{"formula": "SnIr2Sr2 (010)", "sg": "C2/c, No. 15", "case": "d_slab = 9.1 Å", "xc": "r²SCAN+SOC", "remark": "doubtful: it includes the strain energy of another functional's geometry", "γ_surf [J/m^2]": 1.05}
{"formula": "PdY2Ge (010)", "sg": "Amm2, No. 38", "case": "d_slab = 11.6 Å", "xc": "r²SCAN+SOC", "remark": "doubtful: it includes the strain energy of another functional's geometry", "γ_surf [J/m^2]": 1.45}
{"formula": "Ag3PdSc4 (110)", "sg": "P4/mmm, No. 123", "case": "d_slab = 7.1 Å", "xc": "PET-OMat-S (machine-learned potential)", "γ_surf [J/m^2]": 1.03}
{"formula": "La2MgN2 (100)", "sg": "I4/mmm, No. 139", "case": "d_slab = 9.3 Å", "xc": "PET-OMat-S (machine-learned potential)", "γ_surf [J/m^2]": 0.94}